Simulation summary

At the scalar-relativistic ωB97M-V level, a free pair of neutral rhenium and iridium atoms (vs. E_cm, classical scattering on the repulsive part of V(r), lowest state found) (remark: not checked against measurements) shows a momentum-transfer cross section at 100 eV of 5.17 Å², a momentum-transfer cross section at 300 eV of 3.58 Å², a momentum-transfer cross section at 1000 eV of 2.19 Å² and a momentum-transfer cross section at 3000 eV of 1.30 Å².
At the scalar-relativistic ωB97M-V level, an isolated pair of neutral Os and Tl atoms (lowest electronic state found, classical scattering by the repulsive part of the potential, by centre-of-mass energy) (remark: not checked against measurements) shows a momentum-transfer cross section at 100 eV of 5.95 Å², a momentum-transfer cross section at 300 eV of 3.91 Å², a momentum-transfer cross section at 1000 eV of 2.31 Å² and a momentum-transfer cross section at 3000 eV of 1.35 Å².